Simulation summary

Crystal	Space group	Case	Method	Result
In6AsSb5	P-4m2	-	PET-OMat-S (machine-learned potential)	shear modulus (Hill average) 18.14 GPa; Young's modulus (Hill average) 47.28 GPa; elastic constant C11 68.65 GPa; elastic constant C12 20.59 GPa; elastic constant C13 31.65 GPa; elastic constant C33 55.12 GPa
HgCdS2	Pmn2_1	on the lattice of CdHgSe2	Stillinger-Weber (force field)	shear modulus (Hill average) 29.20 GPa; Young's modulus (Hill average) 72.18 GPa; Poisson's ratio (Hill average) 0.236; longitudinal speed of sound in a polycrystal 3.882 km/s; transverse speed of sound in a polycrystal 2.282 km/s; elastic Debye temperature 248.2 K
SnSiC2	P3m1	-	MACE-MPA-0 (machine-learned potential)	shear modulus (Hill average) 16.07 GPa; Young's modulus (Hill average) 46.08 GPa; elastic constant C11 126.9 GPa; elastic constant C12 101.3 GPa; elastic constant C13 101.0 GPa; elastic constant C33 217.9 GPa
spinel MgGa2O4	Fd-3m	-	MACE-MPA-0 (machine-learned potential)	shear modulus (Hill average) 72.90 GPa; Young's modulus (Hill average) 189.8 GPa; energy relative to the Imma structure 6.51 meV/atom; Poisson's ratio (Hill average) 0.302; longitudinal speed of sound in a polycrystal 7.146 km/s; transverse speed of sound in a polycrystal 3.809 km/s